First-principles data

amorphous indium gallium oxide with an atomic In:Ga ratio of 2:1, O atom (neighbours Ga at 1.86 Å (which has 4 O), In at 2.17 Å (5 O), In at 2.22 Å (7 O), In at 2.41 Å (7 O)), defect-free, quenched sample 4, 1 eV broadening, energy scale calibrated to ZnO's measured peak
functional: r2SCAN with a full core hole
remark: such values missed their lab check; a learned potential made the glass
oxygen K-edge XAS onset (0.25 Mb cross-section threshold): 532.08 eV
normalized first moment of the O K-edge XAS spectrum over 528–548 eV: 538.38 eV
energy position of peak 1 of 2 in the O K-edge X-ray absorption near-edge structure: 533.5 eV
energy of the 2nd of 2 peaks in the O K-edge XANES: 538.4 eV